Compound	Symmetry	System	Theory	Result
Ta₇Fe	I4/mmm	-	DFT (PBEsol)	electronic density of states near the Fermi level (within about 0.2 eV) 0.896 states/eV per atom; Voigt–Reuss–Hill shear modulus 68.80 GPa; Young's modulus (Voigt–Reuss–Hill average) 186.5 GPa; C11 302.3 GPa; C12 172.8 GPa; C13 167.3 GPa
PtCu₅Co₄	P3m1	-	DFT (r2SCAN)	electronic density of states near the Fermi level (within about 0.2 eV) 0.592 states/eV per atom; spin polarization near the Fermi level -49.21 %; maximum atom-resolved spin moment 1.901 μB
Hf2CS	P63/mmc	on the lattice of Hf2CSe	OFR2	electronic density of states near the Fermi level (within about 0.2 eV) 0.185 states/eV per atom
Na₂Cu₃O₄	Immm	-	DFT (r2SCAN)	electronic density of states near the Fermi level (within about 0.2 eV) 0.519 states/eV per atom